DFT results

We ran GGA-PBEsol on TaPd9Ga2 in I4/mmm (I4/mmm order with 56% unlike pairs) and found that its formation energy per atom is -0.5 eV per atom.

When Cu3Ga2Sn in Amm2 is calculated with r²SCAN, the formation energy per atom is 0.1 eV per atom.

We ran BEEF-vdW on Zr2SiC in P63/mmc and found that its formation energy per atom is -0.8 eV per atom.

When HfTaSeTe3 in Pm is calculated with HSE (remark: doubtful: it includes the strain energy of another functional's geometry), the formation energy per atom is -0.8 eV per atom.

We ran HSE on Fe9Co2Pd in P4/mmm (remark: doubtful: it includes the strain energy of another functional's geometry) and found that its formation energy per atom is -0.2 eV per atom.

We ran r²SCAN on B19 TiPt in Pmma and found that its formation energy per atom is -1.0 eV per atom.

When LiHg2GaTe4 in I-42m is calculated with PET-OMat-S (machine-learned potential), the formation energy per atom is -0.4 eV per atom.

We ran GGA-PBEsol on Ti4MoGeSi2 in Cmmm and found that its formation energy per atom is -0.6 eV per atom.

When Sn4S6TeSe in Pm is calculated with r2SCAN+rVV10 (remark: doubtful: it includes the strain energy of another functional's geometry), the formation energy per atom is -0.4 eV per atom.

We ran LDA on KS3 in C2 (remark: doubtful: it includes the strain energy of another functional's geometry) and found that its formation energy per atom is -0.6 eV per atom.

When Y8C2BiP3 in Amm2 is calculated with HSE (remark: doubtful: it includes the strain energy of another functional's geometry), the formation energy per atom is -0.9 eV per atom.

We ran MACE-MPA-0 (machine-learned potential) on MnAg2 in Pnma and found that its formation energy per atom is 0.2 eV per atom.

We ran GGA-PBEsol on Fe4Pd3Pt2 in Imm2 and found that its formation energy per atom is -0.1 eV per atom.

When TaNbW2Co8 in P3m1 is calculated with MS1 (remark: doubtful: it includes the strain energy of another functional's geometry), the formation energy per atom is 0.0 eV per atom.

When SmMnGe in P4/nmm is calculated with GGA-PBEsol, the formation energy per atom is -0.4 eV per atom.

We ran HSE on Al2B4NAs5 in Cm (remark: doubtful: it includes the strain energy of another functional's geometry) and found that its formation energy per atom is -0.1 eV per atom.